| formula | symmetry | system | functional | remark | hole mass (harmonic mean over directions) [m_e] | energy relative to the unstrained cell [meV/atom] |
|---|---|---|---|---|---|---|
| corundum-type In2O3 | R-3c | +3% uniaxial strain along [0001], other dimensions held | DFT (PBEsol) | doubtful | 1.569 | 7.048 |